Simulation summary

We ran HSE on As on Ga's site near the interface of Al2O3 on As-terminated In0.5Ga0.5As(001) (8.4 Å into the In0.5Ga0.5As from interface 2, the lower As-terminated (001) face of In0.5Ga0.5As against Al2O3, at a site bonded to 4 As) (remark: one site in one model; this method missed its lab check) and found that its defect level above the In0.5Ga0.5As VBM for a change of charge from +1 to 0 with atoms frozen in the initial-state geometry is 0.57 eV, its Franck-Condon shift in the final state of the +1 → 0 charge transition is 0.12 eV, its defect level above the In0.5Ga0.5As VBM for a change of charge from 0 to +1 with atoms frozen in the initial-state geometry is 0.32 eV, its Franck-Condon shift in the final state of the 0 → +1 charge transition is 0.13 eV and its ΔQ (+1/0) is 2.9 amu^½ Å.